Simulation summary

PBE run on Cu2Sb-type manganese aluminum germanide(001) slab, 11.7 Å slab finished: E_vac − EF = 4.58 eV
r2SCAN+SOC run on ordered W₀.₅Mo₀.₅Si₂(110) slab (space group #74), 3.9 Å slab finished: E_vac − EF = 4.97 eV
PBE run on InTe (indium monotelluride) (space group #194), (10-10) slab, 7.5 Å slab finished: E_vac − EF = 4.62 eV
PBEsol run on orthorhombic ruthenium diboride(100) slab, 8.6 Å slab finished: E_vac − EF = 5.11 eV
PBEsol run on ScIrSi3 (space group I4mm), (100) surface, 8.1 Å film finished: E_vac − EF = 4.49 eV
r²SCAN run on ordered ReSi₀.₅Ge₀.₅(001) slab (space group #4), 9.7 Å slab finished: E_vac − EF = 4.71 eV
PBEsol run on half-Heusler TaFeSb(110) slab, 6.3 Å slab (remark: doubtful) finished: E_vac − EF = 4.28 eV
PBE+D3(BJ) run on ordered W₀.₂₅Mo₀.₇₅Se₀.₅Te₁.₅ (space group #6), 2D form, 1 monolayer (remark: doubtful) finished: E_vac − EF = 4.76 eV
r²SCAN run on MnCo(11-20) slab (space group #187), 8.5 Å slab (remark: doubtful) finished: E_vac − EF = 4.41 eV
PBEsol run on Pd, (111) film, about 9 Å thick, with Pt for the outermost Pd finished: E_vac − EF = 5.85 eV
rSCAN run on loellingite iron diarsenide(010) slab, 14.7 Å slab (remark: doubtful) finished: E_vac − EF = 5.13 eV
r2SCAN+SOC run on face-centered cubic platinum(001) slab, 7.9 Å slab finished: E_vac − EF = 5.64 eV; vs experiment: Pt (Fm-3m): work function 5.32 eV (effective work function)